SmLu3S8 [P1] by DFT-PBEsol -> average distance from Sm to its 9 nearest neighbors 2.881 Å